- (0001) surface of β-Si3N4 with NH2 and NH coverages of 6.0 and 6.0 nm⁻², C atom (in C2H11AlHfN3; bonded to 3 H and Al; C-Al 2.00 Å) of the adsorbed product of the step Hf-N-H* + AlMe3 → Hf-N-AlMe2* + CH4 (earlier: HfCl4 binds at N-H and loses Cl as HCl, then NH3 replaces the grafted group's Cl with NH2, releasing HCl (three times)), adsorption density 0.67 nm⁻²: r2SCAN+rVV10 (remark: the product may have lower forms) C–H bond length 1.10 Å, height above the topmost non-hydrogen atom of the adsorbate-free surface 2.8 Å
- zinc-blende BP (F-43m), O on P's site, neutral, 1 unpaired electron: PBEsol (remark: from a small supercell, whose images affect the defect strongly) minimum principal value of the onsite force-constant tensor Φii of the oxygen atom 7.8 eV/Å², intermediate principal value of the onsite force-constant tensor Φii of the oxygen atom 14.7 eV/Å², on-site IFC of O (stiffest axis) 14.7 eV/Å²
- reaction ZnCl(NH2)(g) + e⁻ → Zn(NH2)⁺(g) + Cl⁻(g) + e⁻: B2GP-PLYP-D3(BJ)//ωB97X-D3(BJ) (remark: not checked against measurements) thermochemical threshold at 0 K 8.97 eV
- otherwise H-terminated Si(001)-(2×1), reaction Cl* + H* → HCl(g) (recombinative desorption) at neighbouring atoms of two dimers in one row (Si-Cl and Ge-H), surface supercell of 2.36 nm²: rev-vdW-DF2//r2SCAN+rVV10 (remark: not checked against measurements) ΔE to the non-interacting products (reaction energy) 2.74 eV, surface reaction energy excluding product desorption 2.33 eV, energy cost of desorbing the gaseous product from the surface 0.41 eV
- substitutional defect Pt_W in an unsupported 2H-WSe2 sheet one monolayer thick: r2SCAN+rVV10 (remark: not checked against measurements) neutral formation energy relative to fcc Pt and bcc W 3.56 eV
- HfZrO4 (P-1, No. 2), aluminum substitutional on zirconium (Al_{Zr}), alloy with ordered site occupancies: HSE06 nearest-neighbour Al–O distance, charge state +1 1.81 Å, aluminum displacement from the lattice site in the +1 charge state 0.47 Å, nearest-neighbour Al–O distance, charge state -1 1.86 Å, aluminum displacement from the lattice site in the -1 charge state 0.24 Å
- Lu-doped polar orthorhombic Hf0.5Zr0.5O2 (Pca2₁) with Lu on 12.5% of cation sites and charge-compensating vacancies on 3.12% of O sites, stress-free cell, one SQS of composition Hf14Zr14Lu4O62, uniform +P to -P reversal, polar ↔ spacer layers: r2SCAN+rVV10 cell volume per cation at the saddle point 33.99 Å^3, computed band gap (at the transition state) 4.2 eV
- Si–Ge bond cleavage in Si(GeH3)(OH)2-GeH3 (SiGe cluster model) by HF with acetic acid in aqueous solution, explicit solvation by 3 extra waters, 1 molar etchant in preassociated form, associative channel: r2SCAN-D4/SMD//B3LYP-D4 (remark: this method missed its lab check) G(reactant complex) − G(separated reactants) at 25 °C 10.4 kJ mol⁻¹, ΔG_TS1 referenced to the separate reactants (Si–F bond making and H transfer, T = 25 °C) 41.6 kJ mol⁻¹, free energy of intermediate 1 (adduct) at 25 °C with respect to the separated reactants 35.3 kJ mol⁻¹, relative free energy of TS2 at 25 °C (Si-Ge cleavage, separated reactants taken as zero) 48.2 kJ mol⁻¹, Gibbs energy of the 2nd intermediate with respect to the infinitely separated reactants at 25 °C (bond ruptured, new group attached to the centre) 30.5 kJ mol⁻¹, ΔG‡ of TS3 (step with 2 H transfers) with respect to the separated reactants at 25 °C 26.6 kJ mol⁻¹
- HfBr4 on hydroxylated anatase TiO2(001) with 4.7 terminal OH per nm², molecularly adsorbed at 0.78 per nm²: r2SCAN+rVV10 (remark: distant slab atoms move, so it may depend on the cell's size; the real surface's reconstruction is left out) min. d(Br–Ti), adsorbate Br to surface Ti 2.57 Å, min. d(Hf–O), adsorbate Hf to surface O 2.08 Å, largest change in bromine-hafnium bond length on adsorption 0.427 Å
- amorphous multicomponent oxide with In, Ga and Zn cations in a mole ratio of 3:1:2, O atom (bonded to 3 In and 1 Zn at 1.94 to 2.34 Å), defect-free quenched configuration #7: r2SCAN with semicore states (remark: such values missed their lab check; a learned potential made the glass) C_Q(¹⁷O) -1.81 MHz
- InGaZnO4 (P2/m, No. 10), interstitial calcium atom (Ca_{i}), cation-ordered cell, lowest-energy image of the migration path: r2SCAN (remark: a rival form or path lies close; not checked against measurements) lowest eigenvalue of the elastic dipole tensor in charge state +2, with the Fermi level at the VBM (positive for lattice expansion) 16.3 eV, middle of the three eigenvalues of the elastic dipole P, charge state q = +2, Fermi level pinned at the VBM, P > 0 for expansion 27.0 eV, largest principal value of the elastic dipole tensor in charge state +2 with the Fermi level at the VBM (positive for lattice expansion) 43.0 eV
- amorphous oxide of In and Zn in the atomic ratio 1:1, Zn atom (bonded to 4 O at 1.91 to 2.01 Å), defect-free quenched configuration #1: LAK on r2SCAN geometries (remark: such values missed their lab check; a learned potential made the glass) nuclear quadrupole coupling constant C_Q of ⁶⁷Zn 10.1 MHz